tetragonal MgGa2SiAs4 (I-42m, No. 121) by PET-OMat-S+D3(BJ) (machine-learned potential) (remark: doubtful) => average lattice thermal conductivity at 300 K 17.48 W m-1 K-1, phonon thermal conductivity κph in the plane normal to c at 300 K 17.79 W m-1 K-1, lattice thermal conductivity in the c direction at 300 K 16.87 W m-1 K-1, orientation-averaged phonon thermal conductivity at 300 K for isotopically pure material 17.66 W m-1 K-1
MgHg2Zn2Te5 (R3m) by PBEsol (remark: doubtful) => average lattice thermal conductivity at 300 K 1.802 W m-1 K-1, lattice thermal conductivity in the c direction at 300 K 0.975 W m-1 K-1, orientation-averaged phonon thermal conductivity at 300 K for isotopically pure material 1.820 W m-1 K-1
tetragonal ordered Ba0.5Sr0.5Cl2 (P4/mmm, No. 123), 1 + 1 superlattice by r2SCAN => average lattice thermal conductivity at 300 K 2.020 W m-1 K-1, phonon thermal conductivity κph in the plane normal to c at 300 K 2.126 W m-1 K-1, lattice thermal conductivity in the c direction at 300 K 1.809 W m-1 K-1, orientation-averaged phonon thermal conductivity at 300 K for isotopically pure material 2.035 W m-1 K-1
zircon-type BTaO4 by PET-MAD-S 1.6 (machine-learned potential) => average lattice thermal conductivity at 300 K 41.17 W m-1 K-1, phonon thermal conductivity κph in the plane normal to c at 300 K 37.62 W m-1 K-1, lattice thermal conductivity in the c direction at 300 K 48.29 W m-1 K-1, orientation-averaged phonon thermal conductivity at 300 K for isotopically pure material 41.33 W m-1 K-1
trigonal SrMg2N2 (P-3m1, No. 164) by PET-OMat-S+D3(BJ) (machine-learned potential) => average lattice thermal conductivity at 300 K 11.71 W m-1 K-1, phonon thermal conductivity κph in the plane normal to c at 300 K 13.45 W m-1 K-1, lattice thermal conductivity in the c direction at 300 K 8.225 W m-1 K-1, orientation-averaged phonon thermal conductivity at 300 K for isotopically pure material 11.93 W m-1 K-1
tetragonal ordered Zn0.5Cd0.5S (P-4m2, No. 115) by PET-OMAD-S (machine-learned potential) => average lattice thermal conductivity at 300 K 15.56 W m-1 K-1, phonon thermal conductivity κph in the plane normal to c at 300 K 16.33 W m-1 K-1, lattice thermal conductivity in the c direction at 300 K 14.01 W m-1 K-1, orientation-averaged phonon thermal conductivity at 300 K for isotopically pure material 16.72 W m-1 K-1
trigonal ordered Cd0.75Hg0.25Te (P3m1, No. 156) by PET-OMAD-S (machine-learned potential) => average lattice thermal conductivity at 300 K 1.555 W m-1 K-1, phonon thermal conductivity κph in the plane normal to c at 300 K 1.642 W m-1 K-1, lattice thermal conductivity in the c direction at 300 K 1.381 W m-1 K-1, orientation-averaged phonon thermal conductivity at 300 K for isotopically pure material 1.565 W m-1 K-1
Be3ZnSe4 (P-43m), at 4 GPa by PET-OMAD-S (machine-learned potential) => average lattice thermal conductivity at 300 K 33.19 W m-1 K-1, orientation-averaged phonon thermal conductivity at 300 K for isotopically pure material 38.28 W m-1 K-1
diamond-cubic Ge (Fd-3m) by r2SCAN => average lattice thermal conductivity at 300 K 61.42 W m-1 K-1, orientation-averaged phonon thermal conductivity at 300 K for isotopically pure material 69.65 W m-1 K-1 [lab value: thermal conductivity = 58.6 W/(m K) (diamond cubic, 298 K)]
wurtzite AlAs (P63mc), at 3 GPa by PET-OMat-S+D3(BJ) (machine-learned potential) => average lattice thermal conductivity at 300 K 60.60 W m-1 K-1, phonon thermal conductivity κph in the plane normal to c at 300 K 57.88 W m-1 K-1, lattice thermal conductivity in the c direction at 300 K 66.06 W m-1 K-1, orientation-averaged phonon thermal conductivity at 300 K for isotopically pure material 60.60 W m-1 K-1 [lab value: AlAs (F-43m) at ambient pressure: thermal conductivity = 0.9 W/(cm K), or 90 W/(m K) (300 K, lattice part), thermal conductivity = 80 W/(m K) (300 K); AlAs (zincblende, F-43m) at ambient pressure: thermal conductivity = 0.91 W/(cm K), or 91 W/(m K) (300 K)]
tetragonal Sr2GeO4 (I4/mmm, No. 139) by PET-MAD-S 1.6 (machine-learned potential) => average lattice thermal conductivity at 300 K 9.331 W m-1 K-1, phonon thermal conductivity κph in the plane normal to c at 300 K 10.19 W m-1 K-1, lattice thermal conductivity in the c direction at 300 K 7.612 W m-1 K-1, orientation-averaged phonon thermal conductivity at 300 K for isotopically pure material 9.391 W m-1 K-1
Cd2HgZnTe4 (R3m) by PBEsol (remark: doubtful) => average lattice thermal conductivity at 300 K 2.172 W m-1 K-1, lattice thermal conductivity in the c direction at 300 K 1.545 W m-1 K-1, orientation-averaged phonon thermal conductivity at 300 K for isotopically pure material 2.198 W m-1 K-1
baddeleyite-type HfO2, at 4 GPa by PET-MAD-S 1.6 (machine-learned potential) => average lattice thermal conductivity at 300 K 13.93 W m-1 K-1, orientation-averaged phonon thermal conductivity at 300 K for isotopically pure material 13.99 W m-1 K-1 [lab value: HfO2 (monoclinic, P21/c) at ambient pressure: thermal conductivity = 1.67 W/(m K) (311 K)]
hexagonal InGa2P3 (P63mc, No. 186) by PET-OMAD-S (machine-learned potential) => average lattice thermal conductivity at 300 K 35.50 W m-1 K-1, phonon thermal conductivity κph in the plane normal to c at 300 K 38.94 W m-1 K-1, lattice thermal conductivity in the c direction at 300 K 28.62 W m-1 K-1, orientation-averaged phonon thermal conductivity at 300 K for isotopically pure material 36.93 W m-1 K-1
orthorhombic Sr2CdSb2 (Cmc21, No. 36) by PET-OMat-S (machine-learned potential) => average lattice thermal conductivity at 300 K 1.046 W m-1 K-1, orientation-averaged phonon thermal conductivity at 300 K for isotopically pure material 1.048 W m-1 K-1
alpha-GeTe (R3m), at 1 GPa by r2SCAN (remark: doubtful) => average lattice thermal conductivity at 300 K 3.837 W m-1 K-1, phonon thermal conductivity κph in the plane normal to c at 300 K 4.472 W m-1 K-1, orientation-averaged phonon thermal conductivity at 300 K for isotopically pure material 3.952 W m-1 K-1 [lab value: GeTe (R3m) at ambient pressure: thermal conductivity = 8 W/(m K) (300 K), thermal conductivity = 3 W/(m K) (300 K, lattice part)]